DFT results

rev-vdW-DF2 gives the elementary step N<sub>2</sub>H<sub>4</sub>* → NH<sub>2</sub>NH* + H* on NH-covered Ir(111) with 7.8 preadsorbed NH per nm² (lateral cell area: 1.03 nm²) (remark: this method missed its lab check on clean surfaces' barriers; the layer rearranges into a higher form than its reference, and a lower one may exist) an energy barrier for the surface reaction from the adsorbed initial state of 0.89 eV and a reverse barrier referenced to the products adsorbed separately of 0.90 eV. rev-vdW-DF2 predicts that CH<sub>3</sub>CH(ads) → CH<sub>3</sub>(ads) + CH(ads) on Mo(321) (remark: this method missed its lab check) has an energy barrier for the surface reaction from the adsorbed initial state of 0.81 eV. rev-vdW-DF2 gives the decomposition of surface-bound NH<sub>2</sub> to surface-bound NH and hydrogen adatom on Ru(10-11) (remark: this method missed its lab check) an energy barrier for the surface reaction from the adsorbed initial state of 0.71 eV. r2SCAN+rVV10//rev-vdW-DF2 gives the surface reaction Mo(NH<sub>2</sub>)(HF)F(ads) → Mo(NH<sub>2</sub>)F(ads) + HF(ads) on Mo/N-terminated β-Mo<sub>2</sub>N(001) (remark: the same calculation in rev-vdW-DF2 missed its lab check) an energy barrier for the surface reaction from the adsorbed initial state of 0.16 eV.